Calculated properties

- NbIr (P4/mmm), +2% strain applied along the [001] axis: GGA-PBEsol density of states within about 0.2 eV of the Fermi energy 0.879 states/eV per atom, average v_F 6.087 10⁵ m/s, stress along the uniaxial loading direction (positive for tension) 5.871 GPa
- TiMn2Cd (P4/mmm): rSCAN (remark: doubtful) density of states within about 0.2 eV of the Fermi energy 0.671 states/eV per atom, average v_F 2.776 10⁵ m/s, electron spin polarization in an energy window around E_F -70.42 %, largest atomic spin magnetic moment 2.936 μB
- Mo3W3Si2 (R32), +2% (0001) biaxial strain, out-of-plane dimension fixed: vdW-DF3-opt2 density of states within about 0.2 eV of the Fermi energy 0.488 states/eV per atom
- LaYCu2Ni2 (P-3m1): HSE density of states within about 0.2 eV of the Fermi energy 0.436 states/eV per atom
- CaCuO2 (Cmmm), (010)-plane biaxial strain: -1.5%: r2SCAN+D3(BJ) density of states within about 0.2 eV of the Fermi energy 0.270 states/eV per atom, elastic strain energy 4.985 meV/atom, mean in-plane normal stress in the tension-positive convention -4.740 GPa
- Hf3S2Se2Te2 (P3m1), +5.4% [1-100]/[0001] shear strain: rev-vdW-DF2 density of states within about 0.2 eV of the Fermi energy 0.238 states/eV per atom, elastic strain energy 2.214 meV/atom, σ_shear 0.449 GPa
- Cu3Ag (Pm-3m), with the lattice vectors of Pt3Ag: GGA-PBEsol density of states within about 0.2 eV of the Fermi energy 0.370 states/eV per atom, average v_F 8.921 10⁵ m/s
- Rh2Pt5 (C2/m), +1% strain applied along the [100] axis: r²SCAN density of states within about 0.2 eV of the Fermi energy 1.795 states/eV per atom, elastic strain energy 0.907 meV/atom, stress along the uniaxial loading direction (positive for tension) 1.944 GPa
- LiCo2Si (Fm-3m): GGA-PBEsol density of states within about 0.2 eV of the Fermi energy 0.590 states/eV per atom, average v_F 3.784 10⁵ m/s
- Sb6TeSe3 (Pm): r²SCAN density of states within about 0.2 eV of the Fermi energy 0.404 states/eV per atom
- Zr3S4Te2 (P3m1): LDA density of states within about 0.2 eV of the Fermi energy 0.273 states/eV per atom
- Ba3YZn4 (P4/mmm): AM05 density of states within about 0.2 eV of the Fermi energy 0.774 states/eV per atom
- Ag8Ge (I4/mmm): optB88-vdW density of states within about 0.2 eV of the Fermi energy 0.244 states/eV per atom
- Mn4Ni5 (I4/mmm), (001)-plane biaxial strain: +1.5%: r²SCAN (remark: not the ground state) density of states within about 0.2 eV of the Fermi energy 0.606 states/eV per atom, electron spin polarization in an energy window around E_F -46.26 %, largest atomic spin magnetic moment 3.746 μB
- Ca3RhCu (P21/m), +0.8% biaxial strain in the (100) plane: r²SCAN (remark: doubtful) density of states within about 0.2 eV of the Fermi energy 0.348 states/eV per atom
- Ti2GaN MAX phase, +1.6% strain applied along the [1-100] axis: r²SCAN density of states within about 0.2 eV of the Fermi energy 0.412 states/eV per atom, elastic strain energy 2.827 meV/atom, stress along the uniaxial loading direction (positive for tension) 4.327 GPa
- 2H-TaS2 (P63/mmc), +1% biaxial strain in the (0001) plane: optB88-vdW density of states within about 0.2 eV of the Fermi energy 0.847 states/eV per atom, elastic strain energy 3.423 meV/atom, mean in-plane normal stress in the tension-positive convention 2.583 GPa
- Ti2O (dititanium oxide) (P42/mnm): HISS density of states within about 0.2 eV of the Fermi energy 0.402 states/eV per atom
- Zr2PtIr3Si4 (P-4m2): HSE density of states within about 0.2 eV of the Fermi energy 0.248 states/eV per atom, polycrystalline shear modulus in the Voigt-Reuss-Hill approximation 73.15 GPa, modulus of elasticity (Hill average) 198.2 GPa, elastic stiffness constant C11 300.9 GPa, elastic stiffness constant C12 174.8 GPa, elastic stiffness constant C13 199.4 GPa
- W2Zr3C5 (R-3m): GGA-PBEsol density of states within about 0.2 eV of the Fermi energy 0.312 states/eV per atom
- BaNiPb2 (Cmcm), -1% strain applied along the [100] axis: HSE03 density of states within about 0.2 eV of the Fermi energy 0.545 states/eV per atom, elastic strain energy 0.435 meV/atom, stress along the uniaxial loading direction (positive for tension) -0.547 GPa
- W2CoAl3 (R-3m), (0001)-plane biaxial strain: +3%: GGA-PBEsol density of states within about 0.2 eV of the Fermi energy 0.313 states/eV per atom, elastic strain energy 29.83 meV/atom, mean in-plane normal stress in the tension-positive convention 11.15 GPa
- Sn3S5Te (P3m1): rev-vdW-DF2 density of states within about 0.2 eV of the Fermi energy 0.249 states/eV per atom
- Lu2ZnNi2 (Immm), -4.5% strain along [100], no Poisson relaxation: HISS density of states within about 0.2 eV of the Fermi energy 0.447 states/eV per atom, elastic strain energy 19.71 meV/atom, stress along the uniaxial loading direction (positive for tension) -8.454 GPa
- YGe3 (Cmcm), at 2 GPa: r²SCAN density of states within about 0.2 eV of the Fermi energy 0.282 states/eV per atom, polycrystalline shear modulus in the Voigt-Reuss-Hill approximation 62.56 GPa, modulus of elasticity (Hill average) 152.1 GPa, ν_H 0.216, longitudinal sound velocity v_l (polycrystalline) 5.230 km/s, transverse elastic wave velocity in the polycrystal 3.148 km/s
- LaSn (Cmcm): LDA density of states within about 0.2 eV of the Fermi energy 0.785 states/eV per atom, average v_F 3.494 10⁵ m/s
- C15 ZrCr2: GGA-PBEsol density of states within about 0.2 eV of the Fermi energy 0.670 states/eV per atom, polycrystalline shear modulus in the Voigt-Reuss-Hill approximation 54.77 GPa, modulus of elasticity (Hill average) 150.2 GPa, elastic stiffness constant C11 264.5 GPa, elastic stiffness constant C12 159.2 GPa, elastic stiffness constant C44 56.23 GPa
- ZrTe (P-6m2): AM05 density of states within about 0.2 eV of the Fermi energy 0.171 states/eV per atom, average v_F 2.765 10⁵ m/s
- MoIr2 (P6/mmm): GGA-PBEsol density of states within about 0.2 eV of the Fermi energy 0.917 states/eV per atom, average v_F 5.343 10⁵ m/s
- Mg4Pt2PdAg (R-3m): rev-vdW-DF2 density of states within about 0.2 eV of the Fermi energy 0.334 states/eV per atom
- MoPt3 (Pm-3m), (001)-plane biaxial strain: +0.75%: r²SCAN density of states within about 0.2 eV of the Fermi energy 0.706 states/eV per atom, average v_F 3.716 10⁵ m/s, electron spin polarization in an energy window around E_F 69.65 %, largest atomic spin magnetic moment 1.690 μB, elastic strain energy 1.616 meV/atom, mean in-plane normal stress in the tension-positive convention 2.389 GPa
- YbPd2Pt (P4/mmm): SCAN+rVV10 density of states within about 0.2 eV of the Fermi energy 0.881 states/eV per atom, average v_F 3.722 10⁵ m/s